Calculated properties

CdRhTe (F-43m, no. 216); PBEsol; density of states within about 0.2 eV of the Fermi level 0.555 states/eV per atom; mean Fermi velocity 5.613 10⁵ m/s; shear modulus (Hill average) 20.73 GPa; Young's modulus (Hill average) 58.47 GPa; elastic constant C11 145.0 GPa; elastic constant C12 90.80 GPa
hexagonal WSi2, +2% uniaxial strain along [0001], other dimensions held; SCAN; onset of strong absorption (10 per μm) 1.416 eV; reflectance at 589 nm 55.89 %; refractive index at 589 nm 6.152; extinction coefficient at 589 nm 2.155; refractive index at 193 nm 2.526; extinction coefficient at 193 nm 3.643; vs experimental value: unstrained WSi2 (C11b, I4/mmm): refractive index 3.369 (single crystal, at 400 nm, along c, reflectivity and ellipsometry)
SrSn2Se3 (Immm, no. 71), +1.2% uniaxial strain along [010]; PBEsol; volume 28 Å³ per atom
Hf3Nb2N5 (C2/m, no. 12); rev-vdW-DF2 (remark: doubtful: it includes the strain energy of another functional's geometry); formation energy -1.7 eV per atom
TiPtSi (P63mc); r2SCAN; density 9.759 g/cm³; mean distance to the nearest neighbour 2.515 Å; lattice constant a 4.120 Å; lattice constant c 6.275 Å; shortest distance from Pt to another atom 2.460 Å
IrMn (P4/mmm, no. 123), +3.6% shear strain between [110] and [001]; BLYP+SOC; computed band gap 0.0 eV
WC-type NbN; PBEsol; density of states within about 0.2 eV of the Fermi level 0.125 states/eV per atom
Ge3SnC6 (R3m); revTPSS; density of states within about 0.2 eV of the Fermi level 0.125 states/eV per atom